Computed values

Li15Mg2Ga15O32 (No. 166); r²SCAN; volumetric mass density 5.03 g/cm^3; energy above the convex hull of competing phases 38 meV atom⁻¹; energy of cohesion 4.71 eV/atom
Ti3As4Se2S4 (No. 164), (0001)-oriented surface; r²SCAN; surface energy σ 0.0 J/m^2